{"compound": "CoSi2", "space_group": "Fm-3m", "system": "added Ar atom, having taken the site of one Co, which it pushed off", "method": "DFT-PBEsol", "remark": "not checked against measurements; may not be converged with the cell's size; probably only metastable against splitting into two defects", "formation energy above that of the most favorable Ar site, at the Co-rich extreme where the formation energy of a native defect falls to zero [eV]": 0.13, "formation energy above that of the most favorable Ar site, at the Si-rich extreme where the formation energy of a native defect falls to zero [eV]": 0.99, "defect formation energy relative to the lowest-energy Ar site, with chemical potentials halfway between their extremes [eV]": 0.56}